Computed values

Formula  Space group  Theory  Density of states within about 0.2 eV of the Fermi level [states/eV per atom]
Ge2Si7C  R3m  HSE06 hybrid DFT  0.019